DFT results

Compound; Space group; Functional; Result
orthorhombic Mg3PoS2; Cmc21; r2SCAN meta-GGA; formation energy from the elements -1.3 eV atom⁻¹
monoclinic NaCuFe2S4; Cm; r2SCAN+rVV10; "maximum magnetic moment on an individual atom 3.33 μ_B; magnetization 0.00 T; lowest energy among non-FM spin configurations, referenced to FM -441.1 meV per magnetic atom"
tetragonal RbFeCl4 (rubidium tetrachloroferrate(III)); I41/a; r2SCAN+rVV10; "D_calc 2.62 g cm⁻³; E_hull (compound itself excluded from the hull) 8 meV/atom; cohesive energy of the solid 3.44 eV atom⁻¹"
monoclinic BaReO3Cl3; Cm; r2SCAN+rVV10; "D_calc 4.58 g cm⁻³; cohesive energy of the solid 4.86 eV atom⁻¹"
tetragonal VW8Os; I4/mmm; r2SCAN meta-GGA; magnetization M 0.0 μB/atom
tetragonal LiTlCl2; I4/mcm; r2SCAN meta-GGA; volume 24 Å³/atom
hexagonal CrWCl6; P-62m; r2SCAN+U+rVV10; theoretical band gap 2.2 eV
orthorhombic BaSrMn3As4; Imm2; r2SCAN meta-GGA; "D_calc 5.41 g cm⁻³; E_hull (compound itself excluded from the hull) 23 meV/atom; cohesive energy of the solid 3.72 eV atom⁻¹"